Calculated properties

crystal	symmetry	case	theory	remark	result	experiment
orthorhombic TaWMo₂S₈	#25	point defect I_{S} (next to 1 Mo and 2 W), substitution level 1/16	rVV10	-	substitutional energy 1.4 eV	-
trigonal NbSiC₂	#156	(112̄0) surface, film thickness 6.4 Å	r²SCAN	doubtful: it includes the strain energy of another functional's geometry	surface energy per unit area 2.0 J/m^2	-
Cu₃Ni	-	(111)-oriented film, thickness ≈ 8 Å, Pt substituted for the outermost Cu	GGA-PBEsol	doubtful	total magnetic moment per atom 0.1 Bohr magnetons per atom	-
monoclinic ordered Sn₀.₅Ge₀.₅Se₀.₅Te₀.₅	#6	2D form, 1L nanosheet	HSE06@PBE	doubtful	electron affinity (EA) 3.9 eV	-
orthorhombic ordered Zr₀.₅Ti₀.₅Si	#31	(100) surface, film thickness 5.5 Å	PET-OMAD-S (machine-learned potential)	-	surface energy per unit area 2.0 J/m^2	-
orthorhombic TiTaSi₂	#71	point defect As_{Si}, +1% biaxial strain in the (010) plane (indexed on the ordered cell), 1 in 16	MACE-MPA-0 (machine-learned potential)	-	substitutional energy 0.2 eV	-
TiPtSe₂Te₂	-	point defect Sb_{Te} (next to 3 Ti) in a sheet, substitution level 1/8	r²SCAN	doubtful	work function 5.1 eV	-
RuIr	R-3m	(10-11) surface, 7.0 Å film	GGA-PBE	-	average nearest-neighbor distance ⟨d_NN⟩ 2.615 Å; height difference between the highest and lowest nuclei in the film 6.117 Å; min. internuclear distance 2.602 Å	-
trigonal ordered InSe₀.₅S₀.₅	#164	neutral point defect Va_{Se}, supercell size: 32 atoms	r2SCAN+D3(BJ)	-	calculated widest DOS gap near the Fermi level E_F 0.685 eV; calculated energy gap between occupied and unoccupied states 0.685 eV	-
monoclinic SnNbVS₆	#8	2D form, 1L nanosheet	HSE	-	maximum site-projected spin moment 1.482 μ_B	-
hexagonal ordered W₀.₅Mo₀.₅S₂	#187	neutral point defect Va_{S} (next to 3 Mo), 24-atom supercell at +2.25% (0001) epitaxial strain	PBE+D3(BJ)	-	average outward displacement of the defect's nearest neighbors -0.016 Å; maximum host-atom displacement 0.048 Å	-
orthorhombic CrSBr	#59	-	HSE03	-	calculated VBM–CBM gap 1.5 eV	band gap = 1.5 eV (single crystal, direct, approximate value)
tetragonal ordered AlAs₀.₅P₀.₅	#115	point defect Cd_{Al}, substitution level 1/16	GGA-PBE	-	a-axis length 3.988 Å; c 5.642 Å; average distance from the impurity site to the 4 nearest atoms 2.587 Å; volume change per atom 1.287 %	-
zinc-blende CdSe	-	(110) surface, film thickness 6.5 Å	HSE06@PBE	-	calculated minimum direct band gap 2.268 eV	bulk CdSe (zincblende, F-43m): band gap = 1.7 eV (300 K)
BaSrCa2Ti4O12	I4/mmm	-	r²SCAN	-	maximum phonon frequency at Γ (simulation cell) 853.9 cm⁻¹	-
ZrTiO4	I-4m2	(100) surface, 7.8 Å film	HSEsol	-	valence band maximum below the vacuum level 7.9 eV	-